CuGeO<sub>3</sub> (P2<sub>1</sub>/m) by r2SCAN+U+rVV10 => maximum local magnetic moment 0.73 Bohr magnetons, magnetic polarization J 0.00 T, min(E<sub>non</sub>-FM) − E<sub>FM</sub> -13 meV per magnetic atom
La2Au3Sn5 (Cmc21) by r2SCAN meta-GGA => net magnetization 0.00 Bohr magnetons per atom
Sn<sub>3</sub>Ni<sub>4</sub>Zr<sub>4</sub>Sb (P-43m) by r2SCAN+rVV10 => density ρ 7.92 g/cm³, cohesive energy of the solid 5.50 eV atom⁻¹, total DOS at the Fermi energy 0.269 per eV per atom
Ni<sub>2</sub>Pr<sub>2</sub>Li (P4/mbm) by r2SCAN meta-GGA => bulk modulus 53 GPa
CsGaGe4Se10 (I-4) by r2SCAN+rVV10 => E<sub>form</sub> -0.49 eV atom⁻¹
HfCu2As2 (P-3m1) by r2SCAN meta-GGA => V/N 16.9 Å3/atom
Ti<sub>13</sub>O<sub>15</sub> (Pm-3n) by r2SCAN meta-GGA => density ρ 5.06 g/cm³, ΔE vs. competing phases 88 meV/atom, cohesive energy of the solid 6.54 eV atom⁻¹, total DOS at the Fermi energy 0.44 per eV per atom
BiPb<sub>2</sub>TlTe<sub>4</sub> (P4/mmm) by r2SCAN+rVV10 => E<sub>form</sub> -0.35 eV atom⁻¹
Os<sub>3</sub>WTi<sub>2</sub> (P-3m1) by r2SCAN meta-GGA => V/N 14.8 Å3/atom
Ir<sub>2</sub>Ru<sub>2</sub>Si<sub>3</sub>As (P2<sub>1</sub>/c) by r2SCAN meta-GGA => modulus of elasticity in shear 119 GPa, Young's modulus 304 GPa
Pd<sub>3</sub>S (1 1 1) surface (Cmcm) by r2SCAN meta-GGA => surface energy γ 1.15 J/m^2
Ag<sub>2</sub>YNa (P4/nmm) by r2SCAN+rVV10 => modulus of elasticity in shear 17 GPa, Young's modulus 42 GPa
Cd<sub>2</sub>Rh<sub>5</sub>B<sub>2</sub>As (P4/mbm) by DFT-LDA => bulk modulus 224 GPa
Ni2B (Cmce), (311) surface, no spin by r2SCAN meta-GGA => surface energy γ 2.24 J/m^2
Hf2ReCo (Fm-3m) by r2SCAN meta-GGA => maximum local magnetic moment 1.29 Bohr magnetons, magnetic polarization J 0.00 T, magnitude of the spin polarization at the Fermi level 0.00 %, min(E<sub>non</sub>-FM) − E<sub>FM</sub> -55.7 meV per magnetic atom
Al<sub>5</sub>Si<sub>18</sub>C<sub>20</sub>PN<sub>4</sub> (P1) by the study of doping limits (r2SCAN, against HSE06's band edges) => p-type doping limit above the VBM 1.13 eV, n-type Fermi-level limit below E<sub>C</sub> 0.89 eV, lesser of the p-type doping limit above E<sub>V</sub> and the n-type doping limit below E<sub>C</sub> 0.89 eV
Sn<sub>3</sub>SrNaGeAs<sub>4</sub> (R3m) by r2SCAN+rVV10 => modulus of elasticity in shear 32 GPa, Young's modulus 77 GPa
Sr3MgSi2O8 (C2/c), (001) surface by r2SCAN meta-GGA => surface energy γ 1.12 J/m^2
ordered CsLaTa<sub>1.5</sub>Nb<sub>0.5</sub>O<sub>7</sub> (Cmm2) by HSE06 hybrid DFT => E<sub>form</sub> -3.03 eV atom⁻¹
Ti<sub>8</sub>Cd<sub>4</sub>Mg<sub>6</sub>O<sub>9</sub> (0001) surface (P-3m1) by r2SCAN meta-GGA => E<sub>vac</sub> − E<sub>F</sub> 4.20 eV
SbN<sub>9</sub> (01-12) surface (R-3) by r2SCAN+rVV10 => surface energy γ 0.21 J/m^2
Ga<sub>18</sub>YGdB<sub>4</sub>N<sub>24</sub> (0 1 2) surface (P1) by r2SCAN meta-GGA => surface energy γ 1.30 J/m^2
Mg2Al2Si6C7O3 (P-3m1) by r2SCAN+rVV10 => net magnetization 0.00 Bohr magnetons per atom
Be<sub>4</sub>ZnSe<sub>5</sub> (P2<sub>1</sub>) by r2SCAN+rVV10, without spin-orbit coupling, averaged at 300 K, over all directions => ⟨m<sub>h</sub>*⟩ 0.85 m_e
GaScCa<sub>2</sub>O<sub>5</sub> (Pnma) by HSE06 hybrid DFT => calculated lowest direct bandgap 4.50 eV, density ρ 3.89 g/cm³, ΔE vs. competing phases 7 meV/atom
ordered Ba<sub>0.5</sub>Sr<sub>4</sub>Ca<sub>0.5</sub>Si<sub>2</sub>Se<sub>4</sub> (Pmn2<sub>1</sub>) by HSE06 hybrid DFT => calculated band gap E<sub>g</sub> 1.62 eV
Cu3Be2B3Te8 (P-4) by DD-RSH-CAM with spin-orbit coupling => calculated band gap E<sub>g</sub> 1.59 eV
PtSbPo (P2<sub>1</sub>3) by r2SCAN meta-GGA => E<sub>form</sub> -0.35 eV atom⁻¹
Bi<sub>2</sub>PbNi (Pnma) by r2SCAN meta-GGA => bulk modulus 28 GPa
Lu2Co3Ga (P63/mmc), (20-23) surface by r2SCAN meta-GGA => surface energy γ 1.79 J/m^2
CsSrTaO4 (Pnma) by r2SCAN meta-GGA => net magnetization 0.00 Bohr magnetons per atom
OsO2 (Pa-3), (100) surface, slab: large by the study of adsorption in BEEF-vdW (on RPBE's structures) => BEEF-vdW ensemble uncertainty in the H adsorption energy 0.07 eV, BEEF-vdW ensemble uncertainty in the S adsorption energy 0.16 eV, BEEF-vdW ensemble standard deviation of E<sub>ads</sub>(H) − E<sub>ads</sub>(S) 0.13 eV